bixbyite indium(III) oxide (Ia-3), oxygen–titanium defect pair (O_{i}–Ti_{In}), charge +2, spin 1/2, on the In site with 6 O at a mean 2.19 Å, about C1 symmetry, nucleus: In with 6 O at 2.13 to 2.24 Å, 4.94 Å from the atom with the most spin
functional: HSE06
remark: the isotropic part lacks core polarization
isotropic ¹¹⁵In hyperfine coupling a: -5.38 MHz
axial ¹¹⁵In hyperfine coupling b (A∥ = a + 2b): 0.46 MHz